Calculated properties

Task: estimate the SevenNet-l3i5 (machine-learned potential) result for the Mn_Ru defect (next to 4 Al, 6 Ru and 4 Ta) in tetragonal TaRu5Al4 (space group #123) (sublattice concentration 1/20).
Answer: substitution energy 1.03 eV

Task: estimate the r2SCAN+D3(BJ)-ATM+SOC result for the In_Zn defect (site 1 of 4) in orthorhombic BeZn7Te8 (space group #38) (sublattice concentration 1/14) (remark: doubtful: it includes the strain energy of another functional's geometry).
Answer: substitution energy 1.50 eV

Task: estimate the PBEsol result for Cd substituting for Hf in cotunnite HfO2 (space group Pnma) (1 in 8).
Answer: substitution energy 10.44 eV

Q: What does r2SCAN+rVV10 give for S substituting for O (next to 2 Al and 2 Ga) in CuGa3Al2O8 (space group Imm2) (1 in 16)?
A: The substitution energy is 3.70 eV.